{"formula": "hexagonal La2O3", "sg": "P-3m1", "case": "F on O's site next to a vacancy of O, charge -2, spin 3/2, on the O site with 6 La at a mean 2.73 Å and the O site with 4 La at a mean 2.39 Å, about Cs symmetry, nucleus: O with 4 La at 2.30 to 2.48 Å, 4.63 Å from the atom with the most spin", "xc": "HSE06", "remark": "the ground state is unsure", "Fermi contact hyperfine coupling a_iso of ¹⁷O [MHz]": -1.22, "anisotropic part b of the ¹⁷O hyperfine interaction (A∥ = a_iso + 2b) [MHz]": 1.08, "¹⁷O C_Q [MHz]": -1.27, "asymmetry of the EFG tensor": 0.83, "∫(ρ↑ − ρ↓) dV over the atom's Voronoi cell [electrons]": 0.122, "spin-up minus spin-down s occupation in the atom's PAW sphere [electrons]": 0.001}
{"formula": "MoPt2-type WPt2", "xc": "HSE06", "remark": "not checked against measurements", "resistivity–mean free path product for transport along a, constant-λ approximation [×10⁻¹⁶ Ω m²]": 5.38, "(ρ₀λ)_b, constant mean free path [×10⁻¹⁶ Ω m²]": 10.7, "c-axis ρ₀λ figure of merit in the constant-mean-free-path approximation [×10⁻¹⁶ Ω m²]": 24.4, "orientation-averaged ρ₀λ figure of merit in the constant-mean-free-path approximation [×10⁻¹⁶ Ω m²]": 9.37}
{"formula": "In-Zn-O in the amorphous phase (In:Zn at. ratio 1:2)", "case": "O atom (bonded to 2 In and 2 Zn; 3.89 Å from the defect) at an O vacancy holding two H (charge +2; as one H on metal and a hydroxyl; the missing O was bonded to 1 In and 3 Zn; nearest metals Zn at 1.7 Å, In at 1.9 Å, Zn at 2.2 Å, Zn at 2.7 Å and In at 3.3 Å)", "xc": "r2SCAN", "remark": "not checked against measurements; a learned potential made the glass; without the cell's charged background, about 0.2 eV higher per unit of positive charge; with the core hole its sign may differ", "initial-state O 1s core-level shift (CLS) from the mean O binding energy in the defect-free film [eV]": 0.28, "initial-state oxygen 1s core-electron binding energy minus that of the same atom without the defect [eV]": 0.17}
{"formula": "amorphous oxide with a metal composition of In:Ga:Zn = 5:1:6", "case": "30 In atoms, defect-free, quenched sample 7", "xc": "r2SCAN", "remark": "not checked against measurements; a learned potential made the glass", "initial-state In 1s core-electron binding energy (CEBE) relative to the mean of all In atoms, averaged across the 15 with bonds to 5 O [eV]": 0.11, "initial-state In 1s core-electron binding energy (CEBE) relative to the mean of all In atoms, averaged across the 13 with bonds to 6 O [eV]": -0.20}
{"formula": "Ta", "sg": "Im-3m", "case": "randomly placed Ga atoms on Ta sites, 12.0 per 100 lattice sites, atoms at rest, averaged over directions", "xc": "r2SCAN + Kubo-Greenwood on PBEsol geometries", "electrical resistivity in the T → 0 limit [uOhm cm]": 65.1, "ρ_res/c (c = defect concentration) [μΩ cm per % of sites]": 5.4}
{"formula": "gas-phase conversion of WCl5 to W(OOH)Cl4 via protonolysis by H2O2 with release of HCl", "xc": "PBE0-D3(BJ)//ωB97X-D3(BJ)", "remark": "the same calculation in ωB97M-V missed its lab check on activation energies; strong spin-orbit coupling is left out", "activation enthalpy at 298 K relative to the separated reactants on the doublet surface [kJ/mol]": 3.6}
{"formula": "N on O's site near the interface of SiO2 on the polar faces of Al0.25Ga0.75N", "case": "1.1 Å into the amorphous SiO2 from interface 1, the metal face, (0001), of Al0.25Ga0.75N against SiO2, at a site bonded to 1 Al + 1 Si", "xc": "HSE06", "remark": "one site in one model; one charge is only metastable; this method missed its lab check", "thermodynamic charge-state transition energy (+3/+2) from the valence band top of Al0.25Ga0.75N [eV]": -0.18, "conduction band minimum of Al0.25Ga0.75N minus the (+3/+2) charge transition level [eV]": 3.90, "(+3/+2) charge transition level above the VBM of amorphous SiO2 [eV]": 0.81, "E_C − E_t (+3/+2, a-SiO2) [eV]": 6.66}
{"formula": "InMe3 adsorbed on α-cristobalite SiO2(101) with 4.9 Si-H per nm²", "case": "coverage 0.61 per nm², intact", "xc": "RPBE-D3//r2SCAN+rVV10", "remark": "not checked against measurements", "binding energy to the surface (negative if bound) [eV]": -0.46}
{"formula": "tetragonal tungsten disilicide (WSi2)", "sg": "I4/mmm", "case": "interstitial Os (Os_i)", "xc": "PBEsol on r2SCAN geometries", "remark": "not checked against measurements; may not be converged with the cell's size", "solution energy of Os relative to bulk Os [eV]": 6.45}
{"formula": "hydroxylated (-111) surface of monoclinic ZrO2 with 4.5 bridging OH groups per nm²", "case": "C atom (bonded to 3 H and O) of intact adsorbed Hf(MeCp)2Me(OMe), coverage 0.75 per nm²", "xc": "PBEsol ΔSCF on r2SCAN+rVV10 geometries", "remark": "not checked against measurements", "core-level C 1s binding-energy shift (relative to C bonded to 3 H and O in gaseous Hf(MeCp)2Me(OMe)) [eV]": -1.06}
{"formula": "amorphous oxide with a metal composition of In:Ga:Zn = 1:2:1", "case": "Ga atom (with a share of the trapped electrons; neighbours O at 1.88, 1.89 and 1.92 Å; nearest metal Zn at 2.35 Å; 3.81 Å from the defect) at interstitial H (charge -1; as a hydroxyl; nearest metals Ga at 2.2 Å, Zn at 2.4 Å, Zn at 2.5 Å, Ga at 2.5 Å and Zn at 2.6 Å)", "xc": "r2SCAN ΔSCF", "remark": "not checked against measurements; a learned potential made the glass; metals trap two of the electrons, and in HSE06 such forms are almost never as stable as charge +1; includes a lasting rearrangement of the glass; without the cell's charged background, about 0.2 eV higher per unit of positive charge", "Ga 2p binding energy relative to the average for gallium in the defect-free film [eV]": -1.13}
{"formula": "the aqueous cleavage of the Hf-N bond of Hf(OH)3-NH2 (a cluster model of the oxidised surface of a nitride of Hf) by F⁻", "case": "3 further explicit waters, etchant at 1 mol/L, a path on which the metal first binds the new group", "xc": "LC-ωPBE-D3(BJ)/SMD//B3LYP-D4", "remark": "this method missed its lab check; includes the metal's uptake of water; the metal may hold too few waters", "free energy of the pre-reaction complex with respect to the isolated reactants at 25 °C [kJ/mol]": -95.7, "Gibbs free energy of the first transition state (Hf-F bond formation) relative to the separated reactants at 25 °C [kJ/mol]": -63.2, "relative Gibbs energy ΔG of the intermediate (bond uncleaved, incoming non-water group bound to the metal, 25 °C, separated reactants as zero) [kJ/mol]": -132.4, "Gibbs energy of the Hf–N cleavage transition state (TS2) at 25 °C measured from the reactants at infinite separation [kJ/mol]": -84.0, "Gibbs free energy change from the separated reactants to the product complex at 25 °C [kJ/mol]": -116.3}
{"formula": "silicon-doped zinc blende Zn0.67Mg0.33O, 4.17% of cation sites, with vacancy compensation on 4.17% of cation sites", "case": "stress-free, one quasi-random Zn28Mg16Si2O48 cell", "xc": "r2SCAN+rVV10", "mean Bader net atomic charge on zinc [e]": 1.27, "mean Bader net atomic charge on magnesium [e]": 1.73, "mean Bader net atomic charge on silicon [e]": 3.30, "mean Bader net atomic charge on oxygen [e]": -1.46}
{"formula": "interstitial hydrogen close to the interface of o-Hf0.5Zr0.5O2(100) with amorphous SiO2", "case": "1.8 Å into the amorphous SiO2 from interface 1, bonded to 1 O at charge +1, bonded to 1 Si at charge -1", "xc": "HSE06", "remark": "one site in one model; the H stays a proton, with its electrons on the stack's own atoms; this method missed its lab check", "one third of the trace of the 177Hf hyperfine tensor A, atom with the most spin, charge state 0 [MHz]": 325.9}
{"formula": "amorphous oxide with a metal composition of In:Ga:Zn = 1:4:1", "case": "O atom (neighbours Ga at 1.95 Å (which has 5 O), Ga at 1.99 Å (5 O), Ga at 2.01 Å (5 O), Ga at 2.08 Å (6 O)), defect-free, quenched sample 2, 1 eV broadening, energy scale calibrated to ZnO's measured peak", "xc": "LAK with a full core hole on r2SCAN geometries", "remark": "such values missed their lab check; a learned potential made the glass", "O K-edge onset energy (σ = 0.25 Mb) [eV]": 533.04, "O K-edge XAS centroid (528–548 eV) [eV]": 539.08, "location of the 1st of 2 maxima in the O K-edge absorption cross-section [eV]": 534.8, "photon energy of O K-edge absorption peak 2 of 2 [eV]": 541.0}
{"formula": "tetragonal SrTiO3(001) with SrO termination, initially bare, after uptake of 14.9 HCl/nm²", "case": "1.21 nm² cell", "xc": "r2SCAN+rVV10", "remark": "a lower structure may exist; a rebuilt layer, which a real surface needn't reach", "mean Bader charge of lifted surface O bonded to 2 H from the added atoms, before modification [e]": -1.39, "mean Bader charge on the modified surface, lifted O bonded to 2 added H [e]": -1.27, "mean interatomic distance r(O–Sr) in the unmodified structure for back bonds that remain intact when surface O binds 2 added H and is lifted [angstrom]": 2.759, "mean d(O–Sr) of intact back bonds after modification (lifted surface O bearing 2 added H) [angstrom]": 2.663}